DFT results

Pd4Au3Sn (I4/mmm); r²SCAN; K0 162 GPa
Sc2Y2C2N (No. 12); r²SCAN; 4d-projected local density of states at the Fermi level per eV per yttrium atom 0.15; 3d-projected local density of states at the Fermi level per eV per scandium atom 0.093; 2p-projected local density of states at the Fermi level per eV per carbon atom 0.023; 2p-projected local density of states at the Fermi level per eV per nitrogen atom 0.012
Y2MgPd5Zn2 (P4/mbm); r²SCAN; formation energy from the elements -0.72 eV atom⁻¹
Sn3LaSe6 (No. 11); r2SCAN+rVV10; mean atomic volume 27.0 Å³/atom